DFT results

At the r2SCAN level, CoIr6Al (Fm-3m) shows a magnetisation of 0.00 T and a size of the spin polarisation at Fermi level of 0.0 %.